Calculated properties

gamma-triphosphorus pentanitride, ε_[100] = -1%, uniaxial | HSE06 | calculated lowest direct bandgap 4.907 eV
TaPd (Pmma) | r²SCAN | electronic density of states near the Fermi level (within about 0.2 eV) 0.938 states/eV per atom | average v_F 3.725 10⁵ m/s
V2CP MAX phase (P63/mmc) | LDA | enthalpy of formation -0.80 eV/atom
LiScTe2 (R-3m) | GGA-PBEsol (remark: doubtful) | static k value 24.6
tetradymite (Bi2Te2S) (R-3m), strained +2.4% in shear between [11-20] and [0001] | r2SCAN+rVV10 (remark: without LO-TO splitting) | highest-frequency Γ mode without LO–TO splitting 203 cm⁻¹
PtAlGe (F-43m) | GGA-PBEsol (remark: doubtful) | electronic density of states near the Fermi level (within about 0.4 eV) 0.376 states/eV per atom
LuSbBr6 (C2) | MACE-MPA-0+D3(BJ) (machine-learned potential) | bulk elastic modulus 10 GPa
Ga2Sc2BN5 (Imm2) | vdW-DF-C09 (remark: doubtful: it includes the strain energy of another functional's geometry) | enthalpy of formation -1.10 eV/atom